Calculated properties

crystal  space group  functional  bulk modulus [GPa]
Ta2NbC3  #129  HSE06 hybrid DFT  343
ordered AlP0.25As0.75  #38  DFT (PBEsol)  76
V2Se5  #15  PET-OMat-S (machine-learned potential)  57
Sc2TiSiC  P4/mmm  HSE06 hybrid DFT  133
FrGaO2  #122  DFT (PBEsol)  74
VCuAl  #107  PET-OMAD-S (machine-learned potential)  150
Mn2WSi  #40  MACE-MPA-0 (machine-learned potential)  204
ordered Cs2S0.5Se0.5  #166  DFT (PBEsol)  15
Sr2CdPSb  #36  DFT (PBEsol)  42
Sr2NiAu3Zn4  #38  MACE-MPA-0 (machine-learned potential)  60
ordered Mg2Sn0.5Ge0.5O4  #216  DFT (PBEsol)  158
ordered PtAl0.75Ga0.25Ge  #215  DFT (PBEsol)  138
Ta2NbGa2  #127  PET-OMAD-S (machine-learned potential)  178
NiGaSb  #166  DFT (PBEsol)  105
TiBiS2  #187  DFT (PBEsol)  76
Mg2V2O7 (magnesium pyrovanadate)  #12  PET-OMAD-S (machine-learned potential)  111
V3MoN4  #187  HSE06 hybrid DFT  386
Ti3Ta3Si4  Amm2  DFT (PBEsol)  189
Zr5GeTa2C2  #139  DFT (PBEsol)  150
Ti2Si3C5  #119  DFT (PBEsol)  198
VMoIrCu  #47  PET-OMat-S (machine-learned potential)  225
CoGaSn  #216  SevenNet-l3i5 (machine-learned potential)  98
Cs2VOF5  I4mm  MACE-MPA-0 (machine-learned potential)  13
Pt4Pd6LiCu  #139  SevenNet-0 (machine-learned potential)  177
BaSrZnGa  #160  DFT (PBEsol)  15
Mg6La4CdAg  Fmm2  DFT (PBEsol)  40
Zr2TiS3H3I3  #8  MACE-MPA-0+D3(BJ) (machine-learned potential)  45
YAlO2S  #99  DFT (PBEsol)  126
Nb2TiMo  #35  MACE-MPA-0 (machine-learned potential)  162
CaYZn2Ge2  #164  r2SCAN meta-GGA  69
CaZrGa  #129  HSE06 hybrid DFT  49
Sr3La3P3Te2Se  #8  DFT (PBEsol)  54